rVV10 run on NiO₂ [P6₃mc] (remark: doubtful: it relaxed to a cell whose proportions differ from the given one's by over 8%) finished: m_h* (harmonic average over directions) = 3.826 m_e
mTASK run on ScAlO₃ [P2₁/m] (remark: doubtful) finished: m_h* (harmonic average over directions) = 2.516 m_e
PET-OMat-S (machine-learned potential) run on Sc3SiSe2 [C2/c] finished: heat of formation = -1.36 eV atom⁻¹
r2SCAN run on PdCuAl₂ [P4/mmm] finished: cell parameter a = 4.247 Å, unit-cell edge length c = 3.017 Å